First-principles data

With rVV10, we obtain for an isolated sheet of ZrWMoS₆ in Cm (1 layer) a cleavage energy of 0.45 J/m2. Calculations on the (110) facet of Ga₂SiSe in I4̄2d (10.0 Å film) with HISS yield a calculated smallest direct gap of 1.717 eV. Calculations on Pb₂CdSeTe₂ in C2/m with DFT (r2SCAN) yield a volume of 31.2 Å³/atom. Calculations on the (11-20) surface of RbK4CuSb2 in R-3m (11.8 Å film) with HSEsol yield a calculated band gap of 0.81 eV. Calculations on the (001) facet of NiCu in I4₁/amd (12.2 Å film) with DFT (PBEsol) yield a density of states within about 0.2 eV of the Fermi level of 1.347 states/eV per atom, a spin polarisation near the Fermi level of -59.03 % and a largest spin moment on one atom of 0.430 μB. Calculations on the (112̄0) facet of CaGeSeO₆ in P312 (4.9 Å film) with DFT (r2SCAN) yield an electron affinity of 3.58 eV. Calculations on the (100) facet of NiAl₂ in I4/mmm (4.0 Å film) with HSE03 yield a work function of 4.39 eV. Calculations on Cd substituting for Ge (site 2 of 3) in CaGeO₃ wollastonite in P1̄ (1 in 6) with hybrid DFT (HSE06) (remark: doubtful) yield a calculated widest gap near the Fermi level of 2.102 eV.